Calculated properties

Task: estimate the r²SCAN result for Hf4ZrN6 (space group Cmcm).
Answer: average Bader charge of Hf 2.24 e, average Bader charge of Zr 2.27 e and average Bader charge of N -1.87 e

Q: What does r²SCAN+rVV10 give for Bi2InK3 (space group Ibam)?
A: The average electron effective mass is 0.11 m₀.

Q: What does r²SCAN give for GeMoTi (space group Pmmn)?
A: The average volume per atom is 16 Å3/atom.

Q: What does r²SCAN give for AlCoPtSc (space group F-43m)?
A: The maximum spin moment within an atomic sphere is 1.53 μ_B.

Task: estimate the r²SCAN result for KO2Pu (space group R-3m).
Answer: average volume per atom 17 Å3/atom

Task: estimate the r²SCAN result for Au2Ba2In (space group P4/mbm).
Answer: interband contribution to ε_2 at 3 eV 5.8 and interband contribution to ε_2 at 5 eV 4.8

Task: estimate the r²SCAN result for MnRh4Sc3 (space group R-3m).
Answer: DOS(E_F) 0.24 per eV per atom

Q: What does r²SCAN give for Ba3Pd7Ag2 (space group R-3m)?
A: The average Bader charge of Ba is 1.23 e, the average Bader charge of Pd is -0.50 e and the average Bader charge of Ag is -0.10 e.

Task: estimate the r²SCAN+rVV10 result for Ba2Bi2Hg (space group Cmc21).
Answer: density of states at the Fermi energy including spin-orbit interaction 0.02 per eV per atom

Q: What does r²SCAN give for Cu5LaP3 (space group Cmcm)?
A: The CIE L* is 76, the a* coordinate in CIELAB color space is -4, the CIE b* is 2 and the C* is 5.

Task: estimate the r²SCAN+rVV10 result for C11H10N2O2 (space group P21).
Answer: average electron effective mass 6.30 m₀

Task: estimate the HSE result for AuBiTe2 (space group R-3m).
Answer: calculated electronic band gap E_g with SOC included 0.00 eV

Q: What does r²SCAN give for AsNZr3 (space group Cmcm)?
A: The mean Zr Bader volume is 15.5 Å^3, the mean As Bader volume is 24.2 Å^3 and the mean N Bader volume is 12.7 Å^3.

Q: What does r²SCAN give for IrZr (space group P21/m)?
A: The Zr–Ir nearest-neighbor distance is 2.74 Å.

Q: What does r²SCAN give for AlFeU (space group Amm2)?
A: The U 6d contribution to N(E_F) in states per eV per U atom is 0.51, the U 5f contribution to N(E_F) in states per eV per U atom is 1.93, the Fe 3d contribution to N(E_F) in states per eV per Fe atom is 0.51 and the Al 3p contribution to N(E_F) in states per eV per Al atom is 0.25.

Q: What does r²SCAN give for FePd6Au3 (space group P21/m)?
A: The Fe 3d PDOS per atom integrated over occupied states is 6.3, the centre of gravity of the occupied Fe 3d states with respect to the Fermi energy is -4.14 eV, the Pd 4d PDOS per atom integrated over occupied states is 9.4, the centre of gravity of the occupied Pd 4d states with respect to the Fermi energy is -2.52 eV, the Au 5d PDOS per atom integrated over occupied states is 9.7 and the centre of gravity of the occupied Au 5d states with respect to the Fermi energy is -4.10 eV.

Q: What does r²SCAN give for sodium bismuth fluoride (space group P4/mmm)?
A: The absolute value of eQV_zz/h at the bismuth nucleus is 67.9 MHz, the position of the highest-frequency peak in the bismuth NQR spectrum is 11.3 MHz, the V_zz(F) is 4.39 ×10²¹ V/m² and the electric field gradient asymmetry η at the fluorine nucleus is 0.75.

Task: estimate the r²SCAN+U result for Ac2CuO6Ru (space group I4/m).
Answer: V_zz(Ru) 9.03 ×10²¹ V/m², electric field gradient asymmetry η at the ruthenium nucleus 0.00, absolute value of eQV_zz/h at the ruthenium nucleus 100 MHz and position of the highest-frequency peak in the ruthenium NQR spectrum 30.1 MHz

Q: What does r²SCAN+rVV10 give for Ta2PdSe7 (space group C2/m)?
A: The Pd 4d contribution to N(E_F) in states per eV per Pd atom is 0.040, the Ta 5d contribution to N(E_F) in states per eV per Ta atom is 0.22 and the Se 4p contribution to N(E_F) in states per eV per Se atom is 0.063.

Q: What does r²SCAN give for CaLa2O4 (space group Fd-3m)?
A: The elastic modulus c11 is 138 GPa, the elastic modulus c12 is 74.8 GPa and the elastic modulus c44 is 41.3 GPa.

Task: estimate the r²SCAN+U result for CrF8H2K2 (space group P21/c).
Answer: elastic modulus c46 1.4 GPa

Q: What does r²SCAN give for AlIr2La2 (space group Cmce)?
A: The La 5d contribution to N(E_F) in states per eV per La atom is 0.88, the La 4f contribution to N(E_F) in states per eV per La atom is 0.099, the Ir 5d contribution to N(E_F) in states per eV per Ir atom is 0.38 and the Al 3p contribution to N(E_F) in states per eV per Al atom is 0.68.

Task: estimate the r²SCAN result for CuGeLaN (space group P4/nmm).
Answer: volume-specific absorption cross-section σ_abs/V of a small sphere in H₂O (400–700 nm) 18 μm²/μm³ and volume-specific absorption cross-section σ_abs/V of a small sphere in H₂O (700–1350 nm) 10 μm²/μm³

Task: estimate the r²SCAN+rVV10 result for AgCdInS3 (space group Cm).
Answer: V_zz(Ag) 2.56 ×10²¹ V/m², electric field gradient asymmetry η at the silver nucleus 0.24, V_zz(Cd) -3.81 ×10²¹ V/m², electric field gradient asymmetry η at the cadmium nucleus 0.95, V_zz(In) -6.75 ×10²¹ V/m² and electric field gradient asymmetry η at the indium nucleus 0.26

Q: What does r²SCAN+U shifted to the HSE06 gap give for CeF8Li2Np (space group I-4)?
A: The long-wavelength refractive index is 1.53, the high-frequency relative permittivity is 2.33, the RI at 589 nm is 1.54, the Δn(λ → ∞) is 0.033, the Δn(589 nm) is 0.038 and the V-number is 58.

Q: What does r²SCAN+U give for CeCl2F (space group C2/c)?
A: The Ce 5d PDOS per atom integrated over occupied states is 1.1, the centroid of the occupied Ce 5d PDOS (E_VBM = 0) is -4.33 eV, the Ce 4f PDOS per atom integrated over occupied states is 1.2, the centroid of the occupied Ce 4f PDOS (E_VBM = 0) is -0.22 eV, the Cl 3p PDOS per atom integrated over occupied states is 5.4 and the centroid of the occupied Cl 3p PDOS (E_VBM = 0) is -3.03 eV.

Q: What does r²SCAN give for AlEr2Si2 (space group Immm)?
A: The Er 5d contribution to N(E_F) in states per eV per Er atom is 0.70, the Al 3p contribution to N(E_F) in states per eV per Al atom is 0.15 and the Si 3p contribution to N(E_F) in states per eV per Si atom is 0.20.

Task: estimate the r²SCAN+rVV10 result for AsI5Sr4 (space group C2/m).
Answer: As 4s PDOS per atom integrated over occupied states 1.8, centroid of the occupied As 4s PDOS (E_VBM = 0) -8.64 eV, As 4p PDOS per atom integrated over occupied states 5.0, centroid of the occupied As 4p PDOS (E_VBM = 0) -0.50 eV, I 5p PDOS per atom integrated over occupied states 5.7 and centroid of the occupied I 5p PDOS (E_VBM = 0) -2.71 eV

Task: estimate the r²SCAN result for Ca2PtZn2 (space group C2/m).
Answer: density of states at the Fermi energy including spin-orbit interaction 0.54 per eV per atom and cohesive energy including spin-orbit coupling 3.05 eV per atom

Task: estimate the r²SCAN result for AlCr8Nb3 (space group R3m).
Answer: Nb 4d PDOS per atom integrated over occupied states 4.2, centre of gravity of the occupied Nb 4d states with respect to the Fermi energy -2.29 eV, Cr 3d PDOS per atom integrated over occupied states 5.2, centre of gravity of the occupied Cr 3d states with respect to the Fermi energy -2.05 eV, Al 3p PDOS per atom integrated over occupied states 2.3 and centre of gravity of the occupied Al 3p states with respect to the Fermi energy -3.24 eV

Q: What does r²SCAN+U give for Ba3CrSb2O9 (space group P-3m1)?
A: The ħω_p is 1.92 eV, the rms band velocity at the Fermi level is 5.12 ×10⁵ m/s, the figure of merit ρ_0λ is 70.6 ×10⁻¹⁶ Ω m², the lowest Drude plasma frequency is 1.84 eV, the largest intraband plasma frequency is 1.97 eV and the ρλ along the most favorable axis is 65.0 ×10⁻¹⁶ Ω m².

Q: What does r²SCAN give for Ga3LaPd (space group I-4m2)?
A: The interband contribution to ε_2 at 3 eV is 11 and the interband contribution to ε_2 at 5 eV is 8.7.